DFT results

compound	symmetry	method	ε1 at 633 nm	absorptive part ε2 of the complex permittivity for 633 nm light
tetragonal Bi2 Cu1 Sc1	P4/nmm, #129	r2SCAN	-5.3	26
Sr2Ag4Zn3In	P-4m2	r2SCAN	-19	10